When the CHCH2CHC adsorbate on Ir(211) is calculated with rev-vdW-DF2, the minimum adsorbate–surface C–Ir distance is 2.03 Å, the longest C–C bond in the adsorbed species is 1.53 Å and the C–H bond distance in the adsorbate is 1.10 Å.
We ran ωB97M-V//ωB97X-D3(BJ) on gaseous TiCl3(OPh) (name: trichloro(phenoxo)titanium) and found that its Ti-centred 3d character of the orbital holding the additional electron in the structurally relaxed anion is 73 %, its Cl-centred 3p character of the orbital holding the additional electron in the structurally relaxed anion is 15 %, its weight of the relaxed anion's excess-electron orbital outside the span of the occupied free-atom shells is 9 % and its r_rms of the extra electron's orbital in the relaxed anion is 1.3 Å.
We ran ωB97M-V//ωB97X-D3(BJ) on the gas-phase dissociation SiF(OEt)⁻ → Si(OEt)⁻ + F (remark: not checked against measurements; the ion is at best metastable) and found that its dissociation energy (T = 0 K) is 6.12 eV.
We ran RPBE//rev-vdW-DF2 on CH3N(CH)CHCH(O)N(CH3)CH3(ads) → CH3N(C)CHCH(O)N(CH3)CH3(ads) + H(ads) on the Co(0001) surface (remark: not checked against measurements) and found that its ΔE of reaction with adsorbates at infinite separation is -0.18 eV.
When the noncentrosymmetric orthorhombic Pca2₁ polymorph of Hf0.5Zr0.5O2 ((001) film with εxx = εyy = -3% in the film plane, one Hf16Zr16O64 SQS supercell, homogeneous reversal via space group Pbcm, O atoms traversing the cation planes) is calculated with GGA-PBEsol (remark: not checked against measurements), the polarization reversal barrier is 110.4 meV per formula unit and the half of the polarisation reversal 2P_s along the c-axis is 65.1 μC/cm2.
When the gas-phase dissociation BCl3(NCMe)⁻ → BCl2(NCMe) + Cl⁻ (NCMe: acetonitrile) is calculated with ωB97M-V//ωB97X-D3(BJ) (remark: not checked against measurements), the dissociation energy (T = 0 K) is 1.39 eV.
When the etch step (*Si)2SiBr2 + Br(g) → (*Si)SiBr3 + *Si• (Br• breaking the Si-Si back bond; once the site has reacted with 1 HBr) on Si(111) covered by 1 ML H (one per top Si atom) (1.15 nm² surface cell) is calculated with rev-vdW-DF2//r2SCAN+rVV10 (remark: r2SCAN+rVV10 missed its lab check on barriers; its electronic state is in doubt; semilocal DFT tends to lower or remove radicals' barriers; the path was followed in a higher electronic state; the saddle covers only a later part of the step; the saddle covers only part of the step), the backward reaction barrier is 0.18 eV.
We ran r2SCAN+rVV10 on a single Mo adatom on 3% biaxially tensile-strained Cu(111) (remark: this method missed its lab check on metal adatoms) and found that its energy change on adsorbing an isolated atom on the surface (negative if bound) is -2.488 eV.
We ran PBE0-D3(BJ)//ωB97X-D3(BJ) on gaseous SiCl(OMe)3 (name: chlorotrimethoxysilane) (remark: not checked against measurements; the ion is at best metastable) and found that its adiabatic electron affinity EA_ad is -0.65 eV and its VDE of the anion is 2.06 eV.
We ran RPBE//rev-vdW-DF2 on the bond-breaking step that turns adsorbed AlH2F into adsorbed AlH2 plus fluorine adatom on Al/Ir-terminated IrAl(110) (remark: this method puts whole depositions too far uphill; a bond is so stretched that an adsorbate may be little more than its pieces) and found that its ΔE of reaction with adsorbates at infinite separation is 1.40 eV.
When Nb3Si2 [P4/mbm] is calculated with r2SCAN+rVV10//rev-vdW-DF2 (remark: not checked against measurements), the harmonic formation free energy at 200 °C is -0.697 eV atom⁻¹, the harmonic formation free energy at 300 °C is -0.692 eV atom⁻¹ and the harmonic formation free energy at 400 °C is -0.687 eV atom⁻¹.
We ran B2GP-PLYP-D3(BJ)//ωB97X-D3(BJ) on the OH⁻ + PtO(OH) fragmentation channel in DEA to gaseous PtO(OH)2 (remark: not checked against measurements; spin-contaminated) and found that its 0 K thermochemical limit for the reaction is 0.91 eV.
When an O vacancy near the interface of amorphous HfO2 on single-layer MoS2 (at a depth of 5.2 Å in amorphous HfO2 from interface 1, 4-fold coordinated by Hf) is calculated with HSE06+D3(BJ) (remark: one site in one model; one charge is only metastable; this method missed its lab check), the vertical level above valence band of monolayer MoS2 (charge 0 to +1) is 1.51 eV, the ionic relaxation energy in charge state +1 after a vertical transition from charge state 0 is 1.07 eV and the 1D configuration coordinate offset ΔQ, charge states +1/0 is 5.3 amu^½ Å.
We ran a collision-limit estimate on r2SCAN-D4//PBE0-D3(BJ) on the gas-phase reaction Ta(NEt)H3 → Ta(NEt)H2 + H (remark: not checked against measurements) and found that its log10 of the upper-bound first-order rate constant (s⁻¹) in the high-pressure limit at 200 °C is -19.3, its log10 of the upper-bound first-order rate constant (s⁻¹) in the high-pressure limit at 300 °C is -13.0 and its log10 of the upper-bound first-order rate constant (s⁻¹) in the high-pressure limit at 400 °C is -8.6.
We ran CCSD(T)//ωB97X-D3(BJ) on the gas-phase dissociative ionization e⁻ + GaH(NEtMe) → Ga(NEtMe)⁺ + H + 2 e⁻ (remark: not checked against measurements) and found that its 0 K thermochemical limit for the reaction is 8.74 eV.
When the reaction O-H* + O-Zr(C5H5)(NMe2)2* → (O)2Zr(C5H5)(NMe2)* + HNMe2 (later ligand exchange; following O-H* + ZrCp(NMe2)3 → O-Zr(C5H5)(NMe2)2* + HNMe2; the grafted Zr is bonded to two O of the surface) on hydroxylated m-ZrO2(-111) (4.5 bridging OH nm⁻²) (1.33 nm² surface cell) is calculated with transition-state theory on r2SCAN+rVV10 (remark: this method missed its lab check on barriers; a higher saddle may lie on the way; may be largely strain), the log₁₀ of the first-order rate constant for barrier crossing at 100 °C, in s⁻¹ is 3.5, the log₁₀ of the first-order rate constant for barrier crossing at 200 °C, in s⁻¹ is 5.5, the log₁₀ of the first-order rate constant for barrier crossing at 300 °C, in s⁻¹ is 6.9 and the log₁₀ of the first-order rate constant for barrier crossing at 400 °C, in s⁻¹ is 7.8.